Crystal; Symmetry; Theory; E_form [eV atom⁻¹]
Cd₂GaLiS₄; I-4; r²SCANh; -1.0
H₂K₂P; Cm; DFT-PBEsol; -0.3
MnMo; Pm-3m; DFT-r2SCAN; 0.2
AgTe₂Tm; I-42d; r²SCAN+rVV10; -0.8